Computed values

| formula | symmetry | system | method | remark | result |
|---|---|---|---|---|---|
| MgAg2SiS4 | I-42m | - | optB88-vdW | - | harmonic mean of the directional hole effective masses 1.079 m₀ |
| pyrite-type PtN2 | - | - | r2SCAN meta-GGA | - | harmonic mean of the directional hole effective masses 0.271 m₀ |
| WMoS3Se | P2/m | - | rVV10 | - | harmonic mean of the directional hole effective masses 0.819 m₀ |
| As2O3 | C2, no. 5 | 2D slab, 2 layers | DFT-LDA | - | harmonic mean of the directional hole effective masses 1.054 m₀ |
| AgCd2TlS4 | I-42m, no. 121 | - | HSE06 hybrid DFT | - | harmonic mean of the directional hole effective masses 0.364 m₀ |
| LiNbO3-type ZnGeO3 | - | - | DFT (PBEsol) | - | harmonic mean of the directional hole effective masses 2.453 m₀ |
| Te4As3PS2 | Cm | - | r2SCAN+D3(BJ) | - | harmonic mean of the directional hole effective masses 0.318 m₀; arithmetic mean of the Voigt and Reuss shear moduli 17.93 GPa; Hill-averaged Young's modulus 37.80 GPa; maximum zone-centre phonon frequency ω_max of the modelled cell 293.0 cm^-1; excess enthalpy over a mechanical mixture of R-3m Te2As2S and R-3m Te2P2S 4.739 meV/atom; Poisson's ratio νH in the Hill approximation 0.054 |
| HgZn2SSe2 | I-4m2, no. 119 | - | TASK | - | harmonic mean of the directional hole effective masses 0.313 m₀ |
| Sr2Ca2SnPb3Te8 | C2/m, no. 12 | - | r2SCAN meta-GGA | - | harmonic mean of the directional hole effective masses 0.319 m₀; excess enthalpy over a mechanical mixture of P2/m SrCaSn2Te4 and P2/m SrCaPb2Te4 -0.922 meV/atom |
| GdSI | Pmmn, no. 59 | 2D slab, 2 layers | rVV10 | - | harmonic mean of the directional hole effective masses 0.401 m₀; largest on-site spin moment 6.927 μB |
| ordered VCoSi0.25Ge0.75 | P-43m, no. 215 | - | SCAN | - | harmonic mean of the directional hole effective masses 1.322 m₀ |
| ordered In0.5GaAl0.5Se3 | C2/c, no. 15 | - | r2SCAN meta-GGA | - | harmonic mean of the directional hole effective masses 0.286 m₀ |
| Al4Ga2AsP5 | P1, no. 1 | - | DFT (PBEsol) | - | harmonic mean of the directional hole effective masses 0.358 m₀; median optical transition energy 4.466 eV; excess enthalpy over a mechanical mixture of R3 Ga6AsP5 and R3 Al6AsP5 3.948 meV/atom |
| Hf2SnS6 | P-31m, no. 162 | - | r2SCAN+D3(BJ) | - | harmonic mean of the directional hole effective masses 0.856 m₀ |
| NaPbIrH6 | F-43m | - | OFR2 | doubtful | harmonic mean of the directional hole effective masses 2.358 m₀ |
| ordered Cd0.5Hg0.5VO3 | P1, no. 1 | - | r2SCAN+D3(BJ) | doubtful | harmonic mean of the directional hole effective masses 0.557 m₀ |
| Ti2PdS6 | P-1, no. 2 | - | rVV10 | doubtful | harmonic mean of the directional hole effective masses 1.028 m₀ |
| ordered AlP0.75As0.25 | P3m1, no. 156 | - | revTPSS | - | harmonic mean of the directional hole effective masses 0.388 m₀ |
| InAl2AsSb2 | Imm2 | - | TASK | - | harmonic mean of the directional hole effective masses 0.222 m₀ |
| Mg2HgZn2Te5 | Imm2 | - | r2SCAN meta-GGA | - | harmonic mean of the directional hole effective masses 0.395 m₀ |
| ordered K2LiAl0.5Ga0.5P2 | I222, no. 23 | - | DFT (PBEsol) | doubtful | harmonic mean of the directional hole effective masses 1.650 m₀ |
| Y6Si2CI6 | C2/m | - | r2SCAN+D3(BJ) | - | harmonic mean of the directional hole effective masses 0.637 m₀; excess enthalpy over a mechanical mixture of R-3m Y2CI2 and R-3m Y2SiI2 24.14 meV/atom |
| BaMgO2 | P4/nmm, no. 129 | - | HISS | doubtful | harmonic mean of the directional hole effective masses 1.339 m₀ |
| AgBSe2 | P-1, no. 2 | - | r2SCAN+D3(BJ) | - | harmonic mean of the directional hole effective masses 0.542 m₀ |